Calculated properties

crystal  symmetry  system  method  remark  specific surface energy [J m-2]
Mg3IrO6  R-3  (21-34) surface  DFT (r2SCAN)  -  1.39
Co8Mn3Si5  Pm-3m  (211) surface plane  DFT (r2SCAN)  -  2.55
ZnMnO3  R3c  (11-20) surface  DFT (r2SCAN)  -  1.41
zinc-blende mercury sulfide  -  (210) surface plane  DFT (r2SCAN)  -  0.28
Al3Hf2Ni  R-3m  (10-11) surface plane, NM calculation  DFT (r2SCAN)  -  1.97
Ni7P4Pr2  Pmn21  (011) surface plane, NM calculation  DFT (r2SCAN)  -  1.63
Ag16Ge8Mg7O32Zn  I-4  (101) surface plane  DFT (r2SCAN)  -  0.84
Bi2CoHf4  I4/mcm  (110) surface plane, NM calculation  DFT (r2SCAN)  -  0.82
C3Hf2Ta  Pnma  (010) surface plane  DFT (r2SCAN)  -  1.76
Cs2S3Ti  Cmcm  (111) surface plane  r²SCAN+rVV10  -  0.30
InIrLu2  P4/mmm  (001) surface plane  DFT (r2SCAN)  -  1.23
Cu2SSe3SiZn  Pc  (011) surface plane  DFT (r2SCAN)  -  0.31
BaIn2P2  P63/mmc  (10-11) surface plane  r²SCAN+rVV10  may be polar  0.84
strontium titanate  R-3  (11-26) surface plane  DFT (r2SCAN)  -  0.80
wolframite-type manganese molybdate  -  (010) surface plane  r²SCAN+U+rVV10  -  0.68
Al2SeSi  I-42d  (102) surface plane  DFT (r2SCAN)  -  0.83
NbCuSi  Pnma  (210) surface  DFT (r2SCAN)  -  2.03
half-Heusler MgNiSb  F-43m  (100) surface plane, NM calculation  DFT (r2SCAN)  -  1.23
C11b niobium disilicide  -  (110) surface plane  DFT (r2SCAN)  -  1.96
Ca2GePd3  R-3m  (11-26) surface plane  DFT (r2SCAN)  -  1.07
Ag2Bi2Sr  P4/nmm  (111) surface plane  r²SCAN+rVV10  -  0.66
Co24Ir7MgSc16  C2/m  (110) surface plane  DFT (r2SCAN)  -  2.07
Ca2P3Pd6  P-62m  (21-30) surface plane  DFT (r2SCAN)  -  1.10
CALYO  Cmcm  (101) surface plane  DFT (r2SCAN)  -  1.42
CaCu2O8V2  P21/c  (001) surface plane  DFT (r2SCAN)  -  0.52
B4C  Cm  (021) surface  r²SCAN+rVV10  may be polar  3.65
LaPt4Zn6  P-6m2  (10-11) surface  DFT (r2SCAN)  -  1.25
PtScSi2  Pnma  (100) surface plane  DFT (r2SCAN)  -  1.59
AuN40Si29  P1  (100) surface plane  DFT (r2SCAN)  -  2.20
In2SbAs  I-42d  (001) surface  r²SCAN+rVV10  -  0.75
Au2Sc2Sn  P4/mbm  (211) surface plane  r²SCAN+rVV10  -  1.40
As12Be8P4Sn7Ti  P1  (021) surface plane  DFT (r2SCAN)  -  0.92